Computed values

Compound  Space group  Case  Theory  Calculated band gap [eV]
FeNi3S4  I-42m, #121  -  hybrid DFT (HSE06)  0.00
Al3Cu3MoNb  Pmm2, #25  -  hybrid DFT (HSE06)  0.00
SnPb4S3Se2  I4/mmm, #139  +2% uniaxial strain along [110]  DFT (r2SCAN)  0.41
C7H8S  P2_1, #4  at 4 GPa  DFT (LDA)  3.22
GaBN2  P3m1, #156  -1% biaxial strain in the (0001) plane  GW (G₀W₀@r²SCAN)  4.91
Zr2TiS5Se  Cm, #8  -0.75% biaxial strain in the (001) plane  HSE06+D3(BJ)  1.15
Na2MnSnSe4  I-4  +2.4% uniaxial strain along [001]  hybrid DFT (HSE06)  2.24
dipotassium pentaselenide  C2/m, #12  at 2 GPa  WC  0.58
NpAsS  P4/nmm, #129  +1% biaxial strain in the (001) plane  hybrid DFT (HSE06)  0.00
C14H4S12  P-1, #2  -3% biaxial strain in the (001) plane  DD-r²SCANH  2.52
Cs2VF2I4  I4/mmm  -  hybrid DFT (HSE06)  1.92
Mg2SO4  P2/c  -  HSEsol  1.32
VPbO3  P2_1/m, #11  spins alternating (010) planes  hybrid DFT (HSE06)  3.04
silver(I) cyanide  R3m, #160  -  rev-vdW-DF2  3.02
AlGaIr4Mn2  P4/mmm, #123  -  DFT (r2SCAN)  0.00
Ba2CuP2  Cmc21  +4.5% shear strain between [100] and [001]  optPBE-vdW  0.00